Calculations on Ca2LaCP (P4mm) with LAK yield an atomic volume of 26.2 Å3/atom.

With PBE, we obtain for Pd3As (I-4) (+1% biaxial strain in the (001) plane) a density of states N(E) averaged over approximately EF ± 0.4 eV of 0.437 states/eV per atom.

Calculations on ZrGeTe (P4/nmm) with PBE+D3(BJ) yield a compression modulus of 98 GPa.

Calculations on TiP2S6 (Fdd2) with r2SCAN yield a computed lowest direct band-gap energy E_dir of 1.689 eV.

With r2SCAN, we obtain for Sr2Mn2Zn5F18 (P-1) a net magnetic moment μ of 0.37 μB/atom.

Calculations on NaCl-type hafnium carbide (+2% uniaxial strain along [001]) with PBE yield a softest optical mode frequency at q = 0 (negative if unstable) of 368.5 cm⁻¹.

Calculations on Hf2RuNiSi2 (R-3m) with PBEsol yield a computed Eg of 0.00 eV.

Calculations on BiSc2N3 (Immm) with PBE yield a compression modulus of 163 GPa.

With HSE06, we obtain for MoCr2Si6 (C222) (-2.4% biaxial strain in the (001) plane) a computed Eg of 1.05 eV.

With r2SCAN, we obtain for IrNi3Si4 (Pm) (-1.5% biaxial strain in the (010) plane) a density of states N(E) averaged over approximately EF ± 0.2 eV of 0.259 states/eV per atom, a strain energy per atom of 3.620 meV/atom and an avg. in-plane stress (+ = tension) of -3.333 GPa.

With BLYP, we obtain for LiScSTe (Pmm2) (-3% biaxial strain in the (001) plane) a computed Eg of 0.20 eV.

With PBEsol, we obtain for BaHgF2Cl2 (R-3m) an atomic volume of 25.0 Å3/atom.

Calculations on Pb2HfTiO6 (P4mm) with PBE yield a computed Eg of 2.47 eV.

With rev-vdW-DF2, we obtain for ZnCl2 (zinc chloride) (R-3m) (remark: without LO-TO splitting) a highest-frequency Γ mode without LO–TO splitting of 251 cm⁻¹.

With AM05, we obtain for TaN (tantalum nitride) (P63/mmc) (on the lattice of MoN) a computed Eg of 0.00 eV. When unstrained TaN (ε, hexagonal B35) is measured, the band gap is 0 eV (a metal, no gap).

With HSE06@PBE, we obtain for ordered WS0.5Se1.5 (P-3m1) a computed Eg of 1.02 eV.